{"compound": "Sr3Sc2O6", "space_group": "I4/mmm", "system": "(103) surface, ending in Sr over 2 O", "method": "r2SCAN", "E_surf [J/m²]": 1.13}
{"compound": "SrCaZnP₂", "space_group": "Cmc2₁, orthorhombic", "system": "Cr substitutional on Zn (Cr_Zn), at the defect's most favorable μ limit", "method": "r2SCAN with HSE06 band edges", "formation energy E_f of the defect with charge +3 for a Fermi level at the top of the valence band [eV]": 0.91, "formation energy E_f of the defect with charge +2 for a Fermi level at the top of the valence band [eV]": 0.33, "formation energy E_f of the defect with charge +1 for a Fermi level at the top of the valence band [eV]": 0.27, "formation energy E_f of the defect with charge 0 for a Fermi level at the top of the valence band [eV]": 0.47, "formation energy E_f of the defect with charge -1 for a Fermi level at the top of the valence band [eV]": 1.16}
{"compound": "galena (lead monosulfide)", "system": "interstitial Ru atom (Ruᵢ)", "method": "r2SCAN+rVV10 with HSE06 band edges", "remark": "further charges may be stable", "E_ZPL (hole capture, initial charge +1) [eV]": 0.46, "relaxation energy E_rel (hole capture, initial charge +1) [eV]": 0.46, "average phonon energy for hole capture in charge state +1 [meV]": 17, "lower limit on the Huang–Rhys factor for hole capture by a center of charge +1": 27.8, "classical NMP hole-capture barrier (initial charge state +1) [eV]": 0.00}
{"compound": "boron nitride (BN)", "space_group": "P6₃/mmc, hexagonal", "system": "interstitial Ge diffusion, hexagonal, +2 charge state", "method": "r2SCAN", "(0 0 1) in-plane migration barrier [eV]": 0.54}
{"compound": "Rb₄ThMo₄O₁₆", "space_group": "C2/c, monoclinic", "system": "Th antisite on the Rb site (Th_Rb), Wyckoff position 8f (0.11, 0.25, 0.21)", "method": "r2SCAN with HSE06 band edges", "remark": "further charges may be stable", "charge-state transition level (2+/3+) referenced to the VBM [eV]": 3.61, "charge-state transition level (2+/3+) under the CBM [eV]": 1.54, "charge-state transition level (+/2+) referenced to the VBM [eV]": 3.76, "charge-state transition level (+/2+) under the CBM [eV]": 1.38, "charge-state transition level (0/+) referenced to the VBM [eV]": 4.33, "charge-state transition level (0/+) under the CBM [eV]": 0.82}
{"compound": "Sb2Se3", "space_group": "P21/m", "system": "(100) surface, ending in Se over SbSe", "method": "r2SCAN+rVV10", "Se surface-atom displacement along the outward normal, referenced to the slab center [angstrom]": 0.49}
{"compound": "Ba₃W₂O₉", "space_group": "R3̄m, rhombohedral", "system": "Ba_W + W_Ba antisite pair, charge: 0", "method": "r2SCAN", "remark": "ends as another defect, in which an exchanged atom lies far from the site that it was given", "swap energy ΔE_swap for two nearby atoms [eV]": 6.78}
{"compound": "Sr₆Ni₅O₁₅(101̄1) surface", "space_group": "R32, rhombohedral", "system": "SrO-terminated, with Ni beneath, from the bulk band edges", "method": "HSE06", "ionization energy [eV]": 5.05}
{"compound": "ScGa₃N₄", "space_group": "Cm, monoclinic", "system": "C substitutional on N (C_N), 2a (0.31, 0, 0.3)", "method": "HSE06", "charge-state transition level (0/3+) referenced to the VBM [eV]": 0.97, "charge-state transition level (0/3+) under the CBM [eV]": 2.42, "charge-state transition level (−/0) referenced to the VBM [eV]": 1.06, "charge-state transition level (−/0) under the CBM [eV]": 2.33}
{"compound": "MgCdSn₂As₄(110) surface", "space_group": "I4̄, tetragonal", "system": "MgSnAs₂-terminated, with CdSnAs₂ beneath, from the bulk band edges", "method": "HSE06", "ionization energy [eV]": 5.30}
{"compound": "ScMgGa₂(110) surface", "space_group": "P4/mmm, tetragonal", "system": "terminated by half a layer of Ga, with ScMg beneath", "method": "r2SCAN", "Ga surface-atom displacement along the outward normal, referenced to the slab center [angstrom]": -0.33}
{"compound": "α-quartz germanium(IV) oxide", "space_group": "P3₁21, trigonal", "system": "complex of an O-site vacancy and an O-site vacancy (V_O–V_O)", "method": "r2SCAN", "remark": "v_O–v_O(+4) may not be converged; v_O–v_O(+2) may not be converged", "charge-state transition level (2+/4+) referenced to the VBM [eV]": 1.36}